| Compound | System | Theory | Remark | Result |
|---|---|---|---|---|
| nitrided SiO2 on Si(110) | N dangling bond (backed by two Si) (charge +1; 0.2 Å into the Si from the interface; nearest its centre are N at 0.0 Å, Si at 1.7 Å and Si at 1.7 Å) in a stack | PBEsol on HSE06 geometries | atoms' shifts narrowly missed their lab check; one small model of the interface; the defect has rebonded away from its first site | initial-state shift in the 2p binding energy of one silicon atom caused by the defect centered 3.8 Å away 0.23 eV; initial-state shift in the 1s binding energy of one oxygen atom caused by the defect centered 3.9 Å away -0.02 eV; initial-state contribution to the defect-induced Si 2p binding-energy shift ΔE_B of an individual atom 4.0 Å from the defect center (algebraically lower of 2 distinct shifts at that distance) 0.31 eV; defect-induced initial-state Si 2p binding-energy shift for one atom 4.0 Å from the defect center (higher-valued of 2 site types at that distance) 0.39 eV |
| La-doped HfO2/SiO2 on Si(001) | Si dangling bond (backed by two Si and one O) (charge 0; spin moment 1 μB; 0.5 Å into the Si from the Si/SiO2 interface at the channel's upper face; nearest its centre are Si at 0.0 Å, O at 1.7 Å and Si at 2.3 Å) in a stack | PBEsol on HSE06 geometries | atoms' shifts narrowly missed their lab check; one small model of the interface | initial-state shift in the 2p binding energy of one silicon atom caused by the defect centered 0.0 Å away 0.13 eV; initial-state shift in the 1s binding energy of one oxygen atom caused by the defect centered 1.7 Å away 0.07 eV; mean defect-induced chemical shift of the silicon 2p binding energy (initial state, 2 atoms at 2.3 Å from the defect centre) 0.07 eV; initial-state shift in the 2p binding energy of one silicon atom caused by the defect centered 3.1 Å away 0.01 eV; initial-state shift in the 1s binding energy of one oxygen atom caused by the defect centered 3.6 Å away 0.00 eV; initial-state shift in the 2p binding energy of one silicon atom caused by the defect centered 3.6 Å away 0.02 eV |